Calculated properties

Ga at the Σ9 (114)[1-10] symmetric tilt grain boundary in bcc Mo, substituting for Mo 1.9 Å from the boundary plane, one solute atom per 0.84 nm² by r²SCAN (remark: this method missed its lab check) -> segregation energy from a substitutional site in bulk Mo (negative if bound) -0.17 eV
Sn-doped Mo(110)/bilayer graphene coincidence interface, one solute atom per 1.12 nm², matched at 16:22 surface cells, rotated by 6.2°, graphene strained by -0.1% and -2.6% by r2SCAN+rVV10 (remark: not checked against measurements; an idealized interface, with no sites tried inside the graphene) -> segregation energy from a substitutional site in bulk Mo (negative if bound) (most stable site) -1.61 eV
Hf at the coincidence-site interface joining Mo(110) to TiN(001), solute on the most open Mo site, one per 0.84 nm², 12:10 cell match, 26.2° rotation, TiN strain -1.9% and -4.1% by r²SCAN (remark: not checked against measurements; an idealized interface, with no sites tried inside the TiN) -> segregation energy from a substitutional site in bulk Mo (negative if bound) -0.45 eV
Ge-segregated Mo(110)/3C-SiC(111) coincidence interface, Si-terminated, substitutional on Mo (3.1 Å from the interface plane, one solute per 0.84 nm²), 6:5 commensurate cells, misorientation 19.5°, SiC strains 2.3% and 0.2% by r²SCAN (remark: not checked against measurements; an idealized interface, with no sites tried inside the SiC) -> segregation energy from a substitutional site in bulk Mo (negative if bound) -0.16 eV
Ru at the coincidence boundary between Mo (110) and hexagonal wurtzite AlN (000-1) terminated by N, area per solute 0.84 nm², supercell with 6:5 surface cells, rotation angle 19.5°, in-plane strains in AlN of 1.4% and -0.6% by r²SCAN (remark: not checked against measurements; an idealized interface, with no sites tried inside the AlN) -> segregation energy from a substitutional site in bulk Mo (negative if bound) (most stable site) -0.62 eV
Al at the coincidence interface of Mo(110) with N-terminated WC-type TaN(0001), substituting on the most open Mo site, one solute atom per 1.05 nm², matched at 15:14 surface cells, rotated by 0.4°, TaN strained by 1.4% and -0.7% by r²SCAN (remark: not checked against measurements; an idealized interface, with no sites tried inside the TaN) -> segregation energy from a substitutional site in bulk Mo (negative if bound) 0.00 eV